Simulation summary

Q: What does r2SCAN+rVV10//rev-vdW-DF2 give for the reaction Ru(acac)(CO)2* → Ru(acac)(CO)* + CO* on Ru(10-15) (acac: acetylacetonate) (remark: this method puts whole depositions too far uphill)?
A: The ΔE_rxn (species adsorbed separately) is -0.66 eV.

Task: estimate the RPBE//rev-vdW-DF2 result for NBN(a) → BN(a) + N(a) on the Mo(110) facet (remark: not checked against measurements).
Answer: ΔE_rxn (species adsorbed separately) -0.28 eV